Calculated properties

| Formula | Case | Theory | Remark | Result |
|---|---|---|---|---|
| gallium zinc oxide (amorphous, 1 Ga per 2 Zn) | Zn atom (bonded to 4 O at 1.98 to 2.22 Å), pristine structure from quench run 1 | LAK on r2SCAN geometries | such values missed their lab check; a learned potential made the glass | ⁶⁷Zn C_Q 32.0 MHz |
| InGaZnO₄ (R3m) containing 3.1×10²¹ cm⁻³ of Sc_In defects (25% of In sites) | crystalline, separate Ga and Zn layers, periodic dopants (q = 0), undoped r2SCAN cell, w/o SOC | LAK on r2SCAN geometries | not checked against measurements | Ω_cell × rms electron–dopant matrix element Mkk′ for k and k′ 1.12 Å⁻¹ apart at 2.69 eV from the band edge 9 eV Å³ |